Calculated properties

Calculations on Au3AsSe3 (R3c) with r2SCAN+rVV10 yield a magnetization M of 0.0 Bohr magnetons per atom.

Calculations on Hg3Sn (Pm-3m) with PBEsol yield a density of 12.63 g/cc and an electronic DOS g(EF) of 0.48 per eV per atom.

With r2SCAN+rVV10, we obtain for USb2O6 (P-3m1) a magnetization M of 0.0 Bohr magnetons per atom.

Calculations on Tl₂PdLi₃ (No. 123) with r2SCAN yield an average volume per atom of 18 Å^3/atom.